Computed values

When Ga4As3P (Cm) (-2% biaxial strain in the (001) plane) is calculated with PBE+D3+SOC, the hole eff. mass (directional harmonic avg.) is 0.145 m0.
We ran DFT (LDA) on ordered Mg0.4Zn0.6O (R3m) (at 1.5 GPa) and found that its hole eff. mass (directional harmonic avg.) is 0.866 m0.
We ran DFT-PBE on LaLuO8Ta2 (P2) and found that its hole eff. mass (directional harmonic avg.) is 4.243 m0.
We ran DFT-PBE on an ultrathin sheet of ordered GaSe0.5S0.5 (-1% biaxial strain in its plane) (remark: doubtful) and found that its hole eff. mass (directional harmonic avg.) is 2.117 m0.
We ran DFT (LDA) on Ba3SrTa2O9 (P-3m1) and found that its hole eff. mass (directional harmonic avg.) is 1.557 m0.
We ran DFT-PBEsol on ScIn3Ga2N6 (Cm) (remark: doubtful) and found that its hole eff. mass (directional harmonic avg.) is 1.241 m0.
When In3N5Y2 (R-3m) is calculated with DFT-PBEsol (remark: doubtful), the hole eff. mass (directional harmonic avg.) is 0.733 m0.
When CLiO2 (P2_1/c) is calculated with DFT-PBEsol, the hole eff. mass (directional harmonic avg.) is 1.756 m0.
We ran DFT (LDA) on rhombohedral Br3CsGe (R3m) (+0.75% shear strain between [0001] and [11-20]) and found that its hole eff. mass (directional harmonic avg.) is 0.062 m0.
We ran DFT-PBEsol on ordered PbS0.25Se0.75 (P-6m2) and found that its hole eff. mass (directional harmonic avg.) is 0.236 m0.
We ran WC on KLiTe (P4/nmm) (+3% biaxial strain in the (001) plane, other dimensions held) (remark: doubtful) and found that its hole eff. mass (directional harmonic avg.) is 0.633 m0.
We ran DFT-PBEsol on ordered In0.75Al0.25P (R3m) (on the lattice of In3AlAs4) and found that its hole eff. mass (directional harmonic avg.) is 0.097 m0.
We ran LAK on ordered Ga0.125Al0.875P (Pm) (-2% uniaxial strain along [010]) and found that its hole eff. mass (directional harmonic avg.) is 0.466 m0.
We ran DFT-r2SCAN on F3La2N3Sc2 (Pm) and found that its hole eff. mass (directional harmonic avg.) is 1.389 m0.
When ordered Ga0.4Al0.6P0.6As0.4 (Cm) (-1.5% biaxial strain in the (100) plane) is calculated with PBE+D3, the hole eff. mass (directional harmonic avg.) is 0.246 m0.
When ordered YIn0.5Ga1.5N3 (P31m) is calculated with DFT-PBEsol (remark: doubtful), the hole eff. mass (directional harmonic avg.) is 3.972 m0.
When ordered Sn0.25Si0.75O2 (Immm) (-3% biaxial strain in the (001) plane) is calculated with DFT-PBE, the hole eff. mass (directional harmonic avg.) is 1.415 m0, the energy relative to the unstrained structure is 41.40 meV per atom and the mean biaxial stress (tension positive) is -25.16 GPa.
We ran DFT (LDA) on O8PPb3V (R3m) and found that its hole eff. mass (directional harmonic avg.) is 1.777 m0.
We ran r2SCAN+D3(BJ) on NaRb5Se3 (P-62m) (remark: doubtful) and found that its hole eff. mass (directional harmonic avg.) is 0.926 m0.
When In3AlB2N6 (Cm) (at 5 GPa) is calculated with DFT-r2SCAN, the hole eff. mass (directional harmonic avg.) is 0.478 m0.
We ran DFT-r2SCAN on ordered Na0.25Li0.75H2N (C2) and found that its hole eff. mass (directional harmonic avg.) is 2.884 m0.
When ordered Sn0.25Ge0.75O2 (Cmmm) (-2.4% uniaxial strain along [010]) is calculated with PBE+D3, the hole eff. mass (directional harmonic avg.) is 1.333 m0.
We ran DFT (LDA) on SrCaTi2O6 (I-42m) (+1.6% biaxial strain in the (001) plane) (remark: doubtful) and found that its hole eff. mass (directional harmonic avg.) is 1.827 m0.
When orthorhombic S2Si (Ibam) is calculated with PBE+D3(BJ), the hole eff. mass (directional harmonic avg.) is 1.516 m0.
When ordered W0.75Mo0.25S2 (Imm2) (-2% biaxial strain in the (010) plane) is calculated with DFT-PBE, the hole eff. mass (directional harmonic avg.) is 0.735 m0.
When ordered W0.75Mo0.25S1.5Se0.5 (Imm2) (+1% biaxial strain in the (010) plane) is calculated with DFT (LDA), the hole eff. mass (directional harmonic avg.) is 0.647 m0, the energy relative to the unstrained structure is 3.223 meV per atom and the mean biaxial stress (tension positive) is 2.852 GPa.
When ordered GeS0.5Se0.5 (Pmn2_1) is calculated with rev-vdW-DF2, the hole eff. mass (directional harmonic avg.) is 0.312 m0, the shear modulus (VRH average) is 20.07 GPa, the Young's modulus (Voigt–Reuss–Hill average) is 48.92 GPa and the Poisson's ratio ν_H in the Hill approximation is 0.218.
We ran DFT-PBE on HfO6SnSr2 (I4/m) (-1% uniaxial strain along [110]) (remark: doubtful) and found that its hole eff. mass (directional harmonic avg.) is 2.156 m0.
When InSbS3 (R3m) is calculated with DFT (LDA), the hole eff. mass (directional harmonic avg.) is 0.643 m0.
We ran DFT-PBE on Al6N5P (Cm) (-1% biaxial strain in the (001) plane) (remark: doubtful) and found that its hole eff. mass (directional harmonic avg.) is 0.398 m0.
We ran optB88-vdW on ordered CuIn0.5Al0.5Te2 (I-4) and found that its hole eff. mass (directional harmonic avg.) is 0.132 m0.
We ran DFT-PBE on zinc blende BN (at 6 GPa) and found that its hole eff. mass (directional harmonic avg.) is 0.522 m0.